{"compound": "Mg4LaZn8", "space_group": "C2/m", "method": "r2SCAN meta-GGA", "lattice parameter along the a axis [Å]": 10.72, "b [Å]": 9.357, "c [Å]": 5.199}
{"compound": "Ge3Si3C4", "space_group": "C2", "method": "r2SCAN meta-GGA", "lattice parameter along the a axis [Å]": 4.646, "b [Å]": 23.81, "c [Å]": 3.269}
{"compound": "HfSnO4", "space_group": "I-4m2", "method": "r2SCAN meta-GGA", "lattice parameter along the a axis [Å]": 3.959, "c [Å]": 10.58}
{"compound": "Cl2 Se2 Zr1", "system": "2D form", "method": "HSE06 hybrid DFT", "lattice parameter along the a axis [Å]": 6.543, "b [Å]": 12.21, "geometric thickness (center to center of the outermost atoms) [Å]": 4.253}
{"compound": "Al1 As2 In2 N1", "space_group": "I-4m2", "method": "r2SCAN meta-GGA", "lattice parameter along the a axis [Å]": 3.961, "c [Å]": 16.65, "density ρ [g/cm^3]": 5.347, "mean nearest-neighbor separation [Å]": 2.344, "smallest interatomic separation [Å]": 2.257}
{"compound": "Cu1 Mg1 P1", "space_group": "P4/nmm", "system": "Si at the P position, 12.5% Si", "method": "r2SCAN meta-GGA", "lattice parameter along the a axis [Å]": 3.832, "c [Å]": 6.153, "⟨d_NN⟩ (dopant site, 9-fold coordination) [Å]": 2.589, "per-atom volume change ΔV/V_0 [%]": 0.624}
{"compound": "SrMg5Se6", "space_group": "C2/m", "method": "HSE06 hybrid DFT", "lattice parameter along the a axis [Å]": 6.869, "b [Å]": 11.92, "c [Å]": 6.858, "density ρ [g/cm^3]": 4.285, "mean nearest-neighbor separation [Å]": 2.691, "conventional unit-cell parameter β [deg]": 109.5}
{"compound": "Al2 Mn1 Si1", "space_group": "P6_3/mmc", "system": "Fe at the Al position, 1 in 16", "method": "r2SCAN meta-GGA", "remark": "doubtful", "lattice parameter along the a axis [Å]": 3.983, "c [Å]": 7.912, "⟨d_NN⟩ (dopant site, 11-fold coordination) [Å]": 2.586, "per-atom volume change ΔV/V_0 [%]": 0.223}
{"compound": "Al1 Ba1 Ca1 Pt1", "space_group": "R3m", "system": "Au at the Pt position, 14.3% Au", "method": "r2SCAN meta-GGA", "lattice parameter along the a axis [Å]": 4.393, "c [Å]": 24.42, "⟨d_NN⟩ (dopant site, 3-fold coordination) [Å]": 2.613, "per-atom volume change ΔV/V_0 [%]": 0.774}
{"compound": "Mn3 Ni12 Ta1", "space_group": "P4/mmm", "system": "Fe at the Ni position (site 3 of 5), 8.33% Fe", "method": "DFT (PBEsol)", "lattice parameter along the a axis [Å]": 3.541, "c [Å]": 14.15, "⟨d_NN⟩ (dopant site, 12-fold coordination) [Å]": 2.497, "per-atom volume change ΔV/V_0 [%]": 0.042}
{"compound": "Ag5 Cu4", "space_group": "I4mm", "method": "r2SCAN meta-GGA", "lattice parameter along the a axis [Å]": 2.835, "c [Å]": 32.94}
{"compound": "SrCuGe", "space_group": "P-6m2", "method": "r2SCAN meta-GGA", "lattice parameter along the a axis [Å]": 4.159, "c [Å]": 4.668}
{"compound": "Cd2 Mg1 Te6 Zn3", "space_group": "Pmm2", "method": "r2SCAN meta-GGA", "lattice parameter along the a axis [Å]": 4.452, "b [Å]": 4.456, "c [Å]": 19.09}
{"compound": "Cu1 Ga1 Mn4 Se8", "space_group": "I-4m2", "system": "Ni at the Mn position, 1 in 8", "method": "DFT (PBEsol)", "remark": "doubtful", "lattice parameter along the a axis [Å]": 7.279, "c [Å]": 10.34, "⟨d_NN⟩ (dopant site, 6-fold coordination) [Å]": 2.444, "per-atom volume change ΔV/V_0 [%]": -1.652}
{"compound": "Al1 Cu1 V2", "space_group": "P4/mmm", "method": "r2SCAN meta-GGA", "lattice parameter along the a axis [Å]": 3.544, "c [Å]": 4.161}
{"compound": "Ga2 La1 Zr2", "space_group": "I4/mmm", "method": "r2SCAN meta-GGA", "lattice parameter along the a axis [Å]": 4.355, "c [Å]": 12.53}
{"compound": "Ba3 O5 Si1", "space_group": "I4/mcm", "system": "Au at the Si position, 1 in 4", "method": "r2SCAN meta-GGA", "lattice parameter along the a axis [Å]": 7.308, "c [Å]": 11.68, "⟨d_NN⟩ (dopant site, 4-fold coordination) [Å]": 1.981, "per-atom volume change ΔV/V_0 [%]": 3.896}
{"compound": "F6 Ge1 Li2", "space_group": "P4_2/mnm", "system": "Pt at the Li position, 1 in 8", "method": "r2SCAN meta-GGA", "lattice parameter along the a axis [Å]": 4.634, "c [Å]": 9.168, "⟨d_NN⟩ (dopant site, 6-fold coordination) [Å]": 2.337, "per-atom volume change ΔV/V_0 [%]": 8.159}
{"compound": "L12 TaCo3", "space_group": "Pm-3m", "system": "Li at the Co position, 1 in 24", "method": "r2SCAN meta-GGA", "lattice parameter along the a axis [Å]": 3.604, "⟨d_NN⟩ (dopant site, 12-fold coordination) [Å]": 2.569, "per-atom volume change ΔV/V_0 [%]": 0.311}
{"compound": "Co5 Ir1 Sc6", "space_group": "C2/m", "system": "Pt at the Co position (site 1 of 3), 1 in 15", "method": "DFT (PBEsol)", "lattice parameter along the a axis [Å]": 4.405, "b [Å]": 13.17, "c [Å]": 6.211, "⟨d_NN⟩ (dopant site, 8-fold coordination) [Å]": 2.743, "per-atom volume change ΔV/V_0 [%]": 1.186}
{"compound": "BaZrP2", "space_group": "R-3m", "method": "r2SCAN meta-GGA", "lattice parameter along the a axis [Å]": 3.993, "c [Å]": 21.73, "density ρ [g/cm^3]": 4.822, "mean nearest-neighbor separation [Å]": 2.830, "smallest interatomic separation [Å]": 2.712}
{"compound": "Al3 Au4 Sr2 Zn1", "space_group": "C222", "method": "r2SCAN meta-GGA", "lattice parameter along the a axis [Å]": 6.436, "b [Å]": 6.463, "c [Å]": 10.24}
{"compound": "Bi1 O7 Y3", "space_group": "Cmcm", "system": "S at the O position (site 3 of 4), 1 in 28", "method": "r2SCAN meta-GGA", "lattice parameter along the a axis [Å]": 7.697, "b [Å]": 10.71, "c [Å]": 7.621, "⟨d_NN⟩ (dopant site, 4-fold coordination) [Å]": 2.572, "per-atom volume change ΔV/V_0 [%]": 3.051}
{"compound": "Mg2 N4 Si1 Sn1", "space_group": "P2_1", "method": "HSE06 hybrid DFT", "lattice parameter along the a axis [Å]": 5.613, "b [Å]": 5.132, "c [Å]": 6.701}